{"formula": "low-cristobalite SiO2(101) (single-silanol coverage: 4.9 nm⁻²)", "case": "band of the bend of OH bonded to Hf and Si (mixed with the Si-O stretch of OH bonded to Si; bend of OH bonded to Si; the higher in wavenumber of 2 such; 2 modes per cell) at the reacting site before the step Hf-O-H* + InMe3 → Hf-O-InMe2* + CH4 (earlier: HfCl4 binds at O-H and loses Cl as HCl, then H2O replaces the grafted group's Cl with OH, releasing HCl (three times)), 1.6 nm² surface cell", "xc": "rev-vdW-DF2", "remark": "such values missed their lab check in r2SCAN+rVV10", "harmonic freq. (intensity-weighted avg.) [cm⁻¹]": 980}
{"formula": "hydroxylated monoclinic HfO2(-111), with 2.3 terminal OH and 2.3 bridging OH per nm²", "case": "band of the skeletal bend at C bonded to C and three F (mixed with the symmetric C-F stretch of CF bonded to C and two F; skeletal bend at C bonded to C and two O; the highest in wavenumber of 4 such; one mode per cell) at the reacting site after the step OH* + CF3COOH → O2CCF3* + H2O, 1.3 nm² cell", "xc": "r2SCAN+rVV10", "remark": "such values missed their lab check in r2SCAN+rVV10; the product may have lower forms", "harmonic vibrational frequency [cm⁻¹]": 720, "harmonic wavenumber after deuteration (H → D) [cm⁻¹]": 720}